Calculated properties

Task: estimate the HSE06 ΔSCF on r²SCAN+rVV10 geometries result for a surface Zn atom (bonded to 3 O, and to Cl of the adsorbate; level with the adsorbate-free surface's top heavy atom; Zn-O 1.94 to 2.08 Å, Zn-adsorbate Cl 2.29 Å) beside reacted HCl (split into Cl (on Zn) and H (on O)) on clean wurtzite ZnO(10-10) (adsorbed at an areal density of 0.75/nm²) (remark: its lab check passed, but had no case like this; other products may be lower).
Answer: core-level Zn 2p3/2 binding-energy shift (relative to the substrate's own line) 0.91 eV